Calculations on Pt<sub>2</sub>SiS<sub>6</sub> (space group Pnnm) with r2SCAN+rVV10 yield a D<sub>calc</sub> of 6.47 g/cm3, an energy relative to competing phases of 281 meV/atom, an energy of cohesion of 4.23 eV per atom and an electronic density of states at the Fermi level N(E<sub>F</sub>) of 0.07 per eV per atom.

With r²SCAN, we obtain for RbBiO<sub>3</sub> (space group Fd-3m) a D<sub>calc</sub> of 6.59 g/cm3, an energy relative to competing phases of 32 meV/atom and an energy of cohesion of 3.54 eV per atom.

Calculations on FeO9ReSr3V (space group P3m1) with r²SCAN yield a D<sub>calc</sub> of 6.50 g/cm3, an energy relative to competing phases of 38 meV/atom, an energy of cohesion of 5.81 eV per atom and an electronic density of states at the Fermi level N(E<sub>F</sub>) of 0.14 per eV per atom.

With r2SCAN+rVV10, we obtain for CaMg<sub>2</sub>P<sub>2</sub> (space group P-3m1) a D<sub>calc</sub> of 2.35 g/cm3, an energy relative to competing phases of -114 meV/atom and an energy of cohesion of 3.74 eV per atom.